amorphous InGaZnO4, Zn atom (bonded to 5 O; to 6 O without the defect; 3.80 Å from the defect) at interstitial H (charge +1; as a hydroxyl; nearest metals Zn at 2.5 Å, In at 2.6 Å, Ga at 3.0 Å, In at 3.0 Å and In at 3.2 Å) / HSE06 on r2SCAN geometries (remark: such values missed their lab check; a learned potential made the glass; includes a lasting rearrangement of the glass) / C_Q (e²qQ/h) of ⁶⁷Zn: 20.6 MHz